With r²SCAN, we obtain for PdAu2Zn4 (space group #65) an interband ε2 at 3 eV of 7.6 and an interband ε2 at 5 eV of 4.4. Calculations on ScRh6SiAs3 (space group #187) with r²SCAN yield an interband ε2 at 0.5 eV of 49, an interband ε2 at 0.75 eV of 34, an interband ε2 at 1 eV of 20, an interband ε2 at 1.25 eV of 24, an interband ε2 at 1.5 eV of 24 and an interband ε2 at 2 eV of 22. With r²SCAN, we obtain for AgIn (space group #11) an interband ε2 at 0.5 eV of 76, an interband ε2 at 0.75 eV of 73, an interband ε2 at 1 eV of 53, an interband ε2 at 1.25 eV of 38, an interband ε2 at 1.5 eV of 28 and an interband ε2 at 2 eV of 19. With r²SCAN, we obtain for Ca2MgPt4Ge3 (space group P-4m2) an interband ε2 at 0.5 eV of 91, an interband ε2 at 0.75 eV of 44, an interband ε2 at 1 eV of 25, an interband ε2 at 1.25 eV of 23, an interband ε2 at 1.5 eV of 20 and an interband ε2 at 2 eV of 10. Calculations on RuSn6Bi2 (space group #189) with r2SCAN+rVV10 yield an interband ε2 at 0.5 eV of 94, an interband ε2 at 0.75 eV of 64, an interband ε2 at 1 eV of 69, an interband ε2 at 1.25 eV of 57, an interband ε2 at 1.5 eV of 43 and an interband ε2 at 2 eV of 31. Calculations on MgAu5Zn6 (space group #71) with r²SCAN yield an interband ε2 at 0.5 eV of 142, an interband ε2 at 0.75 eV of 65, an interband ε2 at 1 eV of 32, an interband ε2 at 1.25 eV of 23, an interband ε2 at 1.5 eV of 21 and an interband ε2 at 2 eV of 16. Calculations on Y6AlTe3Se2 (space group #12) with r2SCAN+rVV10 yield an interband ε2 at 0.5 eV of 29, an interband ε2 at 0.75 eV of 14, an interband ε2 at 1 eV of 15, an interband ε2 at 1.25 eV of 16, an interband ε2 at 1.5 eV of 11 and an interband ε2 at 2 eV of 7.5. Calculations on YAgGa (space group #189) with r²SCAN yield an interband ε2 at 0.5 eV of 78, an interband ε2 at 0.75 eV of 30, an interband ε2 at 1 eV of 18, an interband ε2 at 1.25 eV of 17, an interband ε2 at 1.5 eV of 16 and an interband ε2 at 2 eV of 14.